Simulation summary

Calculations on a MnPtF6(10-10) slab [R-3] (film 6.0 angstroms in thickness) with r2SCAN (remark: not the ground state) yield a surface energy of 0.5 J/m².
Calculations on the (010) surface of Hf2Nb2CN2 [Imm2] (11.1 Å film) with PBEsol yield a surface energy of 1.9 J/m².
With HSEsol, we obtain for the (100) surface of Sc2HfGe2 [P4/mbm] (7.1 Å film) (remark: doubtful: it includes the strain energy of another functional's geometry) a surface energy of 2.1 J/m².
Calculations on a lithium ozonide(100) slab [Imm2] (film 4.1 angstroms in thickness) with MS1 (remark: doubtful: it includes the strain energy of another functional's geometry) yield a surface energy of 0.3 J/m².
With SevenNet-0 (machine-learned potential), we obtain for a Rb2Pt3S4(110) slab [Fmmm] (film 5.5 angstroms in thickness) a surface energy of 0.6 J/m².
With MS-PBEl, we obtain for a Mg2Cd3S4Se(11-20) slab [R3m] (film 6.2 angstroms in thickness) (remark: doubtful: it includes the strain energy of another functional's geometry) a surface energy of 0.4 J/m².
With HSE06, we obtain for a Ti2W(110) slab [I4/mmm] (film 6.8 angstroms in thickness) (remark: doubtful: it includes the strain energy of another functional's geometry) a surface energy of 2.4 J/m².
With r²SCAN+SOC, we obtain for a Ti2RuAu(110) slab [P4/mmm] (film 10.7 angstroms in thickness) a surface energy of 1.8 J/m².
Calculations on the (001) surface of MgS [P42/mnm] (10.2 Å film) with HSE06 yield a surface energy of 0.7 J/m².
With optB88-vdW, we obtain for an Au6CuIn2(001) slab [P42/mnm] (film 4.0 angstroms in thickness) (remark: doubtful: it includes the strain energy of another functional's geometry) a surface energy of 1.0 J/m².
With r2SCAN, we obtain for a TaRuSi(010) slab [Pnma] (film 3.8 angstroms in thickness) a surface energy of 2.7 J/m².
Calculations on an Y2SbTe(110) slab [P4/mmm] (film 12.2 angstroms in thickness) with PBEsol yield a surface energy of 0.5 J/m².
With r²SCAN+SOC, we obtain for an In3B2PAs4(100) slab [Imm2] (film 5.7 angstroms in thickness) (remark: doubtful: it includes the strain energy of another functional's geometry) a surface energy of 0.6 J/m².
Calculations on the (110) surface of Ag2SnTiS4 [Pmn21] (10.5 Å film) with r²SCAN+D3(BJ) yield a surface energy of 0.3 J/m².
Calculations on a RuRh4Pt4(100) slab [I4/mmm] (film 8.2 angstroms in thickness) with PBEsol yield a surface energy of 2.6 J/m².
Calculations on a TaPd(110) slab [P4/nmm] (film 7.0 angstroms in thickness) with HSE06 (remark: doubtful: it includes the strain energy of another functional's geometry) yield a surface energy of 2.3 J/m².